Simulation summary

1. SnCu3 (P6_3/mmc): TASK (remark: not checked against measurements) product ρλ of resistivity and mean free path (constant mean free path, along a) 9.91 ×10⁻¹⁶ Ω m², product ρλ of resistivity and mean free path (constant mean free path, along c) 9.86 ×10⁻¹⁶ Ω m², product ρλ of resistivity and mean free path (constant mean free path, averaged over directions) 9.89 ×10⁻¹⁶ Ω m²
2. delta-Al3Pd2: HSE (remark: not checked against measurements) product ρλ of resistivity and mean free path (constant mean free path, along a) 12.8 ×10⁻¹⁶ Ω m², product ρλ of resistivity and mean free path (constant mean free path, along c) 19.1 ×10⁻¹⁶ Ω m², product ρλ of resistivity and mean free path (constant mean free path, averaged over directions) 14.4 ×10⁻¹⁶ Ω m²
3. anti-Th3P4-type La4Sb3, r2SCAN-relaxed structure: r2SCAN with spin–orbit coupling (remark: without dispersion, so weakly bound layers or chains may lie too far apart) product ρλ of resistivity and mean free path (constant mean free path) 26.2 ×10⁻¹⁶ Ω m²
4. h-RuZrAs, r2SCAN-relaxed structure: GGA-PBEsol product ρλ of resistivity and mean free path (constant mean free path, along a) 34.6 ×10⁻¹⁶ Ω m², product ρλ of resistivity and mean free path (constant mean free path, along c) 7.71 ×10⁻¹⁶ Ω m², product ρλ of resistivity and mean free path (constant mean free path, from the conductivity's mean over directions) 16.0 ×10⁻¹⁶ Ω m²
5. cubic Laves phase LuAl2 (Fd-3m), r2SCAN-relaxed structure: r²SCAN product ρλ of resistivity and mean free path (constant mean free path) 14.1 ×10⁻¹⁶ Ω m²
6. SrHg3 (P63/mmc), r2SCAN structure: r²SCAN product ρλ of resistivity and mean free path (constant mean free path, along a) 15.5 ×10⁻¹⁶ Ω m², product ρλ of resistivity and mean free path (constant mean free path, along c) 11.7 ×10⁻¹⁶ Ω m², product ρλ of resistivity and mean free path (constant mean free path, from the conductivity's mean over directions) 14.0 ×10⁻¹⁶ Ω m²
7. L10 IrNb, r2SCAN-relaxed structure: GGA-PBEsol (remark: the lattice has imaginary phonons at 295 K in one or more functionals) product ρλ of resistivity and mean free path (constant mean free path, along a) 5.67 ×10⁻¹⁶ Ω m², product ρλ of resistivity and mean free path (constant mean free path, along c) 6.18 ×10⁻¹⁶ Ω m², product ρλ of resistivity and mean free path (constant mean free path, from the conductivity's mean over directions) 5.83 ×10⁻¹⁶ Ω m²
8. C40 VSi2 (P6222), r2SCAN structure: GGA-PBEsol product ρλ of resistivity and mean free path (constant mean free path, along a) 17.2 ×10⁻¹⁶ Ω m², product ρλ of resistivity and mean free path (constant mean free path, along c) 15.4 ×10⁻¹⁶ Ω m², product ρλ of resistivity and mean free path (constant mean free path, from the conductivity's mean over directions) 16.6 ×10⁻¹⁶ Ω m²